| Crystal | System | Functional | Remark | Stable charge across the gap of amorphous InGaZn4O7 [e] |
|---|---|---|---|---|
| interstitial B near the interface of amorphous HfO2 on amorphous InGaZn4O7 | 1.3 Å into the amorphous InGaZn4O7 from interface 2, bonded to 4 O at charge +3 | DFT (r2SCAN) | one site in one model; shallow levels aren't counted; includes a wider rearrangement of the stack | 3 |